C7H7ClO4 [P-1, no. 2], under an applied pressure of 0.5 GPa
functional: rVV10
remark: doubtful: two programs disagree under rVV10
hole effective mass (harmonic mean over directions): 4.512 m0

HfGeSeTe3 [Cmc21, no. 36]
functional: r2SCAN+D3(BJ)
hole effective mass (harmonic mean over directions): 0.478 m0

CsNa2TaSe4 [I-42m, no. 121]
functional: DFT-PBEsol
hole effective mass (harmonic mean over directions): 1.281 m0

Tl4C2Te5Se [C2, no. 5]
functional: GLLB-SC
hole effective mass (harmonic mean over directions): 0.671 m0